At the r2SCAN+rVV10 with HSE06 band edges level, NdBO3(011) (Pnma) with a ZnAl2O4(111) (Fd-3m) overlayer (remark: 4f levels left out) shows a valence offset (film less substrate) of 0.694 eV and a conduction offset (film less substrate) of 0.310 eV.
At the r2SCAN+rVV10 with HSE06 band edges level, ZnSe(100) (F-43m) with a ZnP2(001) (P4_32_12) overlayer shows a valence offset (film less substrate) of 0.124 eV and a conduction offset (film less substrate) of -0.0929 eV.